Simulation summary

According to PBEsol on HSE06 geometries, Zr on Al's site next to interstitial H in wurtzite AlN [P63mc] (charge -1, spin 1/2, about Cs symmetry, nucleus: Al with 4 N at 1.81 to 1.90 Å, 3.23 Å from the atom with the most spin, mean of 2 alike) (remark: the isotropic part lacks core polarization) has an a_iso(²⁷Al) of 63.3 MHz and a ²⁷Al dipolar hyperfine coupling b (A_∥ = a_iso + 2b) of 2.28 MHz.
According to PBEsol on HSE06 geometries, a calcium-for-aluminum substitution next to a fluorine-for-oxygen substitution (Ca_Al–F_O) in sapphire (alumina) (charge +1, spin 1/2, about C1 symmetry, nucleus: Al with 6 O at 1.80 to 2.17 Å, 2.17 Å from the atom with the most spin) (remark: the isotropic part lacks core polarization) has an a_iso(²⁷Al) of -14.0 MHz and a ²⁷Al dipolar hyperfine coupling b (A_∥ = a_iso + 2b) of 0.06 MHz.